Within transition-state theory with Eckart tunneling on ωB97M-V//ωB97X-D3(BJ), the reaction of Cu(acac)2 with SiH₂I₂ in the gas phase to give Cu(acac)I and SiH₂IOC(CH₃)(CHC(CH₃)(O)) (acac: acetylacetonate) (remark: not checked against measurements; part of the path wasn't followed, so the barrier may be higher) is found to have a log10 of the reaction efficiency k/k_coll at 100 °C in the high-pressure limit of -10.5, a log10 of the reaction efficiency k/k_coll at 200 °C in the high-pressure limit of -9.7, a log10 of the reaction efficiency k/k_coll at 300 °C in the high-pressure limit of -9.1 and a log10 of the reaction efficiency k/k_coll at 400 °C in the high-pressure limit of -8.7.